Calculated properties

At the DFT-PBEsol level, HfTaPt4 (Pmmm) shows an E_form of -0.89 eV/atom.

According to DFT (LDA), ordered Hg0.5Zn0.5Te (I-42d) (at 4.5 GPa) has a calculated direct band gap of 0.426 eV.